| formula | symmetry | theory | remark | result |
|---|---|---|---|---|
| Ag4O3 | I41/amd | r2SCAN | - | mean density of states in a window of roughly ±0.4 eV centred on EF 0.415 states/eV per atom |
| HgPb2Se2Te | P-3m1, no. 164 | rSCAN | - | ΔHf -0.40 eV atom⁻¹ |
| IrPbRbH6 | P3m1, no. 156 | LDA | - | min. optical phonon freq. at Γ (imag. as negative) 47.87 cm^-1; average high-frequency dielectric constant 5.873; isotropically averaged refractive index n(λ → ∞) 2.424; birefringence (ne − no) -0.555 |
| CsGeSbCl6 | P312, no. 149 | r2SCAN | without LO-TO splitting | highest phonon wavenumber at q = 0 (without LO–TO splitting) 245 cm^-1 |